Simulation summary

Calculations on BHF* dissociation to BF* + H* at the (111) surface of molybdenum with RPBE//rev-vdW-DF2 (remark: not checked against measurements) yield a reaction energy (each species adsorbed separately) of -0.22 eV.

With RPBE//rev-vdW-DF2, we obtain for the reaction cyclo[C(CC)CCCHCHCH]* → cyclo[CCCCHCHCH]* + C2* on Ru(10-15) (remark: not checked against measurements) a reaction energy (each species adsorbed separately) of -0.09 eV.